compound	system	method	effective coordination number of In	mean bond length of In [Å]	effective coordination number of Hf	mean bond length of Hf [Å]	effective coordination number of O	mean bond length of O [Å]
Pca2₁ HfO2 with 6.25% In on cation sites, compensated by vacancies on 1.56% of O sites	epitaxial constraint: polar phase (111), biaxial strain +2%, orientation of lowest energy for this phase, 1 SQS, Hf30In2O63	r2SCAN+rVV10	5.8	2.180	6.6	2.138	3.4	2.140